DFT results

r2SCAN+rVV10//rev-vdW-DF2 predicts that ring scission of cyclo[CCHCHCHCH]* giving the open chain CHCHCHCHC* on Si-terminated Mo5Si3(110) (remark: the same calculation in rev-vdW-DF2 missed its lab check) has an activation barrier relative to the adsorbed reactant of 1.14 eV.
optB88-vdW//rev-vdW-DF2 gives the reaction CH2OH* → CHOH* + H* on Al-terminated NiAl(100) (remark: the same calculation in rev-vdW-DF2 missed its lab check) an activation barrier relative to the adsorbed reactant of 1.51 eV.
r2SCAN+rVV10//rev-vdW-DF2 predicts that the reaction Ti(CH3CH(CH2)O)(CH3CH(CH3)O)3* → Ti(CH3CH(CH3)O)3* + CH3CH(CH2)O* on Si/Ti-terminated Ti5Si3(0001) (remark: the same calculation in rev-vdW-DF2 missed its lab check; run without spin, with rev-vdW-DF2's change with spin added; the program warned about an electronic state; the barrier may be too low, as DFT didn't follow the whole path) has an activation barrier relative to the adsorbed reactant of 0.31 eV.
rev-vdW-DF2 predicts that the reaction CO* → C* + O* on Al/Co-terminated CoAl(110) precovered with 6.6 O per nm² (0.91 nm² cell) (remark: this method missed its lab check on clean surfaces' barriers; the program warned about an electronic state) has an activation barrier relative to the adsorbed reactant of 1.61 eV.
rev-vdW-DF2 predicts that the surface reaction CHCHCCHCO_ads → CHCHCCH_ads + CO_ads over Ir(100) (remark: this method missed its lab check) has an activation barrier relative to the adsorbed reactant of 0.33 eV.
rev-vdW-DF2 gives the decomposition of surface-bound HCOOH to surface-bound HCOO and H on Mo(321) with 6.3 coadsorbed Br atoms per nm² (1.11 nm² cell) (remark: this method missed its lab check on clean surfaces' barriers) an activation barrier relative to the adsorbed reactant of 0.33 eV, a reverse reaction barrier with respect to separately adsorbed products of 1.37 eV and a difference in gas-referenced transition-state energy between the covered and clean surfaces (covered − clean) of 0.58 eV.
rev-vdW-DF2 predicts that RuCl4* → RuCl3* + Cl* on Ru/Si-terminated RuSi(110) (CsCl-type) with 12.3 H per nm² already adsorbed (0.97 nm² cell) (remark: this method missed its lab check on clean surfaces' barriers; the surface itself rearranges; the layer rearranges into a higher form than its reference, and a lower one may exist; the saddle has no imaginary mode on a rigid slab) has an activation barrier relative to the adsorbed reactant of 0.09 eV.
r2SCAN+rVV10//rev-vdW-DF2 gives H2 dissociation (H2* → 2 H*) on Rh(211) with 2.2 preadsorbed acac ligands per nm² (1.78 nm² cell, acac: acetylacetonate) (remark: the same calculation in rev-vdW-DF2 missed its lab check on clean surfaces' barriers; it may split as it lands; the slab's lower magnetic state isn't used) an activation barrier relative to the adsorbed reactant of 0.01 eV.
optB88-vdW//rev-vdW-DF2 predicts that the elementary step CH3C(CH3)NH* → CH3C(CH2)NH* + H* at the Hf/N-terminated (100) surface of HfN (remark: the same calculation in rev-vdW-DF2 missed its lab check; the barrier may be far too high, as the path may not begin at the reactant's lowest pose) has an activation barrier relative to the adsorbed reactant of 1.03 eV and an Ea,app (from the gas-phase reactant) of -0.96 eV.
optB88-vdW//rev-vdW-DF2 gives the reaction TaCp(NH)* → TaCpN* + H* on N-terminated ε-TaN(10-11) (remark: the same calculation in rev-vdW-DF2 missed its lab check; the barrier may be too low, as DFT didn't follow the whole path) an activation barrier relative to the adsorbed reactant of 0.71 eV.
r2SCAN+rVV10//rev-vdW-DF2 gives scission of surface-bound CHCCHCO into surface-bound CHCCH and CO on the Al/Ru termination of RuAl(110) (remark: the same calculation in rev-vdW-DF2 missed its lab check; the slab's lower magnetic state isn't used) an activation barrier relative to the adsorbed reactant of 0.75 eV and an Ea,app (from the gas-phase reactant) of -4.03 eV.
rev-vdW-DF2 gives CH3C(C)CH* dissociating to CH2C(C)CH* + H* on Al/Cu-terminated θ-CuAl2(101) (remark: this method missed its lab check) an activation barrier relative to the adsorbed reactant of 1.44 eV.
optB88-vdW//rev-vdW-DF2 gives SiI2CH3* dissociation to SiICH3* and I* on Mo/Si-terminated t-MoSi2(110) (remark: the same calculation in rev-vdW-DF2 missed its lab check; further bonds break past the saddle; the top lies below the separated reactants or products) an activation barrier relative to the adsorbed reactant of 0.11 eV.
RPBE//rev-vdW-DF2 gives the reaction Mo(NH2)(PF3)4* → Mo(NH2)(PF3)3* + PF3* on Mo/N-terminated β-Mo2N(001) (remark: only an estimate, as no saddle converged; the top lies below the separated reactants or products) an activation barrier relative to the adsorbed reactant of -0.16 eV.
rev-vdW-DF2 predicts that the reaction HCOOH* → COOH* + H* on Ru(0001) precovered with 9.8 O per nm² (1.02 nm² cell) (remark: this method missed its lab check on clean surfaces' barriers; the barrier may be too high, as the path starts above the reactants' lowest state) has an activation barrier relative to the adsorbed reactant of 1.06 eV, a reverse reaction barrier with respect to separately adsorbed products of 0.89 eV and a difference in gas-referenced transition-state energy between the covered and clean surfaces (covered − clean) of 0.76 eV.
r2SCAN+rVV10//rev-vdW-DF2 gives the reaction Al(C2H5)(dmap)* → Al(dmap)* + C2H5* on Al-terminated Ni2Al3(10-11) (dmap: 1-dimethylamino-2-propoxide) (remark: the same calculation in rev-vdW-DF2 missed its lab check) an activation barrier relative to the adsorbed reactant of 0.85 eV.